Calculations on Cd2BeO3 in Cmc2_1 with r2SCAN yield a cadmium phonon band centre of 125 cm⁻¹, a beryllium phonon band centre of 626 cm⁻¹ and an oxygen phonon band centre of 431 cm⁻¹.
Calculations on LiPdAlF6 in P-31c with r2SCAN (remark: without LO-TO splitting) yield a top zone-centre optical mode of 698 cm⁻¹.
With r2SCAN, we obtain for Nd2MgSnO6 in P21/c a Sn–O nearest-neighbor distance of 2.06 Å, a Mg–O nearest-neighbor distance of 2.08 Å and a Nd–O nearest-neighbor distance of 2.35 Å.
With r2SCAN, we obtain for SrPtRuO6 in P312 (at 300 K) an upper cut-off frequency enclosing 50% of the integrated spectral thermal conductivity κ(ω) for 100 nm grains of 69 cm⁻¹ and an upper cut-off frequency enclosing 90% of the integrated spectral thermal conductivity κ(ω) for 100 nm grains of 160 cm⁻¹.